DFT results

Calculations on the Co-decorated Σ13 [-111](431) symmetrical tilt boundary in fcc copper (substituting for Cu, 3.07 solute atoms per nm²) with r²SCAN yield a minimum Co-Cu internuclear distance of 2.44 Å, a Co solute Bader net charge of 0.25 e, a change in grain boundary normal expansion with respect to the clean boundary of 0.01 Å and a Co solute magnetic moment of 1.93 μB.